Computed values

crystal; symmetry; system; theory; remark; result
Ra3Sc2O6; I4/mmm, no. 139; -; r²SCAN; -; "shallow-donor binding energy in the hydrogenic effective-mass approximation 130.9 meV; aB* of a hydrogen-like donor 3.2 Å; static dielectric constant for point-charge screening 18.3"
(010)-oriented HoNbO4 surface; C2/c, no. 15; -; band alignment (HSE06, as a correction to r2SCAN+rVV10); 4f levels left out; "limiting carrier injection barrier from rutile TiO2 (HSE06) 0.19 eV; hole barrier height from rutile TiO2 (HSE06) 0.19 eV; ΔEc vs rutile TiO2 (HSE06, most stable face) 1.64 eV"
Ti5Ga2C3; R-3m, no. 166; Vac_Ga× defect, Ga-rich; r²SCAN; -; E_f 2.74 eV
Cu2ZnSnTe2Se2; C2, no. 5; -; r2SCANh; -; V/N 25.7 Å³/atom
Sc2CoP; Amm2, no. 38; -; r²SCAN; -; "maximum local moment m_max 1.21 μ_B; saturation magnetic polarisation Js 0.00 T; magnitude of the spin polarisation of the Fermi-level density of states 0.00 %; min(E_non-FM) − EFM -16 meV per magnetic atom"
(210)-oriented AuSb surface; Fm-3m, no. 225; -; r2SCAN+rVV10; -; surface energy per unit area 0.77 J m-2
(110)-oriented LaAl4 surface; I4/mmm, no. 139; -; r2SCAN+rVV10; -; surface energy per unit area 1.01 J m-2
Mg27PoSe26; Fm-3m, no. 225; -; r²SCAN; -; ΔEf -1.42 eV/atom
Hg2CdTe3; Cc, no. 9; -; HSE; -; calculated band gap Eg 0.41 eV
Sb24BAs7S48; Cm; -; r²SCAN; -; ΔEf -0.25 eV/atom
MgAl2SiN4; Pc, no. 7; -; HSE06 with spin-orbit coupling where it matters, over all directions; -; electron band mass 0.35 m0
Cr3C2; Cmcm; -; r2SCAN+rVV10; -; magnetic moment per atom 0.00 Bohr magnetons per atom
Ni7InS16; R-3; -; r²SCAN; -; magnetic moment per atom 0.08 Bohr magnetons per atom
(331)-oriented ordered Ge0.5Si0.5O2 surface; Cmmm, no. 65; -; r²SCAN; -; surface energy per unit area 1.49 J m-2
ordered ZnSe0.8S0.2; I-4, no. 82; -; r2SCAN+rVV10; -; "shallow-donor binding energy in the hydrogenic effective-mass approximation 23.9 meV; aB* of a hydrogen-like donor 32.9 Å; static dielectric constant for point-charge screening 9.1"
trigonal V6C5; -; -; GGA-PBEsol; -; magnetic moment per atom 0.00 Bohr magnetons per atom